MgInAlTe4 [I-4] was studied in HSE06, where its calculated min. direct gap equals 2.412 eV and its directional harmonic mean hole mass ⟨1/mh*⟩⁻¹ equals 0.340 m_e.
Sn3Si5C8 [P3m1] was studied in r2SCAN+rVV10, where its atomic volume equals 12.9 Å³/atom.
rhombohedral Rh3Ti2Y2 [#166] was studied in r2SCAN, where its density of states N(E) averaged over approximately EF ± 0.2 eV equals 0.576 states/eV per atom.
Within r2SCAN-L, Li2ThAs2 [P-3m1] is found to have a directional harmonic mean hole mass ⟨1/mh*⟩⁻¹ of 0.477 m_e.
Within r2SCAN+D3(BJ), orthorhombic Br2IV [#40] (spins up-down-up-down) is found to have a highest spin moment of any atom of 1.786 Bohr magnetons and an energy relative to the ferromagnetically initialized solution of 25.20 meV per V atom.
Within mBEEF, monoclinic O8SSeTe2 [#8] (-2.4% uniaxial strain along [100], other dimensions held) is found to have a directional harmonic mean hole mass ⟨1/mh*⟩⁻¹ of 3.316 m_e.
Within r2SCAN, orthorhombic ClCs2CuI5Mn [#42] (spins parallel) is found to have a highest spin moment of any atom of 3.942 Bohr magnetons.
Within TPSS, hexagonal AlC2Nb4Zn [#187] is found to have a density of states N(E) averaged over approximately EF ± 0.2 eV of 0.467 states/eV per atom.
trigonal S7SnY4 [#164] was studied in M06-HF, where its calculated E_gap equals 5.96 eV.
orthorhombic F4MnNa2 [#69] was studied in PBEsol, where its ρ_calc equals 2.900 g cm⁻³, its average nearest-neighbor distance equals 2.089 Å, its a equals 5.852 Å, its b equals 5.856 Å, its lattice parameter c equals 11.82 Å and its mean distance between the sodium site and the 9 closest atoms equals 2.740 Å.
tetragonal O4SiTi [#88] was studied in revTPSS (remark: doubtful), where its directional harmonic mean hole mass ⟨1/mh*⟩⁻¹ equals 1.424 m_e.
BaLa2Pt [R-3m] was studied in PBEsol, where its lowest optical-branch frequency at the BZ center (negative for an imaginary mode) equals 25.15 cm⁻¹.
Within PBEsol+D3, CsZnInCl6 [P312] is found to have a me* of 0.82 m_e.
Within HSE06, hexagonal AgCuNa2Te2 [#187] is found to have a formation energy per atom of -0.64 eV/atom.
Within optPBE-vdW, rhombohedral O8SbTi3Zn2 [#166] (on the lattice of Zn2SbNi3O8) is found to have a density of states N(E) averaged over approximately EF ± 0.4 eV of 0.464 states/eV per atom.
Within r2SCAN+rVV10, triclinic C8H6BrN3O2 [#2] (+2.4% biaxial strain in the (001) plane, other dimensions held) is found to have a directional harmonic mean hole mass ⟨1/mh*⟩⁻¹ of 2.590 m_e, a strain energy of 1.252 meV/atom and a mean biaxial stress (tension positive) of 0.717 GPa.